With HSEsol, we obtain for a neutral missing Sn atom (v(Sn)) in SnGeSi2Se8 in C2 (48-atom simulation cell) a computed max. energy gap near E_F of 1.272 eV, a computed E_gap (HOMO-LUMO) of 1.272 eV, a total spin moment per cell of 2 μB and a largest atomic spin magnetic moment of 0.433 μB. Calculations on Y6SiTe3S2 in C2/m with r2SCAN+SOC yield a mean density of states in a window of roughly ±0.4 eV centred on E_F of 0.366 states/eV per atom. Calculations on the (110) face of WMoGe4 in P4/mmm (d_slab = 7.0 Å) with vdW-DF3-opt1 (remark: doubtful: it includes the strain energy of another functional's geometry) yield an E_surf of 1.93 J/m2. Calculations on Sc2IrCo in Fm-3m with HSE06 hybrid DFT yield a computed E_gap of 0.00 eV.